Simulation summary

At the rev-vdW-DF2 level, the band of the symmetric Ru-C stretch of CH3 bonded to three Ru (3 modes per cell) at the reacting site after the step AlMe2* → AlMe* + Me* (earlier: AlMe3 monomer dissociates at its bond to Me) on pristine Ru(0001) slab (1.0 nm² per periodic cell) (remark: not checked against measurements; one Me had left the Al atom beforehand, which the equation doesn't show; the product may have lower forms) shows an integrated IR absorption intensity per cell, polarised along the surface normal of 0.9 km/mol.
According to DFT (PBEsol), the band of the bend of CH bonded to three Si (mixed with the scissor of AsH2 bonded to Si; 3 modes per cell) at the reacting site after the step AsH3(g) → AsH2* + H* (at the two atoms of one dimer (bare Si and bare C)) on clean Si(001)-2×1 (2.4 nm² cell) (remark: not checked against measurements; the product may have lower forms) has an integrated IR absorption intensity per cell, polarised along the surface normal of 1.8 km/mol.
At the DFT (PBEsol) level, the band of the Mo-O stretch of O bonded to Mo (the higher in wavenumber of 2 such; one mode per cell) at the reacting site after the step O-H* + O-MoO2Cl* → (O)2MoO2* + HCl (earlier: MoO2Cl2 binds at O-H and loses Cl as HCl) on amorphous InGaZnO4 with 6.9 OH per nm² (1.2 nm² cell) (remark: not checked against measurements; one small patch, and a learned potential made the glass; the product may have lower forms) shows an integrated IR absorption intensity per cell, polarised along the surface normal of 73 km/mol.
According to DFT (PBEsol), the band of the antisymmetric C-H stretch of CH3 bonded to C (2 modes per cell) at the reacting site after the step O-H* + Hf(MeCp)2Me(OMe) → O-Hf(MeCp)Me(OMe)* + MeCpH on hydroxylated α-cristobalite SiO2(101) (single silanols, 4.9 OH/nm²) (1.6 nm² per periodic cell) (remark: not checked against measurements; the product may have lower forms; rough, from few k-points) has an in-plane IR intensity per cell (x + y) of 11 km/mol.
At the rev-vdW-DF2 level, the band of the C-H stretch of CH bonded to two C and two Mo (the higher in wavenumber of 2 such; one mode per cell) at the reacting site after the step C5H5* → C5H4* + H* (earlier: Cp is adsorbed alone) on pristine Mo(110) slab (1.1 nm² per periodic cell) (remark: not checked against measurements; the product may have lower forms) shows an integrated IR absorption intensity per cell, polarised along the surface normal of 0.0 km/mol.
According to r2SCAN+rVV10, the band of the Si-N stretch of NH2 bonded to Hf and Si (4 modes per cell) at the reacting site after the step N-HfCl3* + NH3 → N-HfCl2(NH2)* + HCl (earlier: HfCl4 binds at N-H and loses Cl as HCl) on β-Si3N4(0001) covered with NH2 (6.0 nm⁻²) and NH (6.0 nm⁻²) (1.5 nm² per periodic cell) (remark: not checked against measurements; the product may have lower forms; less sure, as it couples to atoms that were held) has an integrated IR absorption intensity per cell, polarised along the surface normal of 94 km/mol.
According to DFT (PBEsol), the band of the umbrella of CH3 bonded to Si (3 modes per cell) at the reacting site after the step N-H* + SiMe3(NMe2) → N-SiMe3* + HNMe2 on aminated m-HfO2(001) carrying 3.8 μ2-NH2 and 3.8 μ2-OH per nm² (1.1 nm² per periodic cell) (remark: not checked against measurements; the product may have lower forms) has an integrated IR absorption intensity per cell, polarised along the surface normal of 14 km/mol.
According to rev-vdW-DF2, the band of the Al-N stretch of NH bonded to Al and Hf (mixed with the Hf-N stretch of NH bonded to Al and Hf; wag of NH2 bonded to Al and Hf; one mode per cell) at the reacting site after the step N-H* + HfCl4 → N-HfCl3* + HCl on (10-10) surface of AlN with one NH2 group bonded to each outermost aluminum and one hydrogen atom to each outermost nitrogen (0.9 nm² per periodic cell) (remark: not checked against measurements; the product may have lower forms) has an integrated IR absorption intensity per cell, polarised along the surface normal of 48 km/mol.
At the r2SCAN+rVV10 level, the band of the symmetric Hf-Cl stretch of Cl bonded to Hf and Rh (one mode per cell) at the reacting site after the step HfCl4 → HfCl3* + Cl* on bare Rh(111) (1.0 nm² cell) (remark: not checked against measurements; noisy force constants; the product may have lower forms) shows an integrated IR absorption intensity per cell, polarised along the surface normal of 2.6 km/mol.